Computed values

According to PBEsol+DMFT, PtCoNi2Al4 (Amm2) has a largest local d moment surviving at long times in the paramagnet of 0.301 Bohr magnetons, a maximum short-time (τ = 0) d-shell moment of 1.335 Bohr magnetons and a mass enhancement m*/m of 1.323.
At the HSE06 level, trigonal Cd5MgSe4Te2 (P3m1) (-0.8% strain applied along the [11-20] axis) shows an atomic volume of 30.5 Å^3/atom.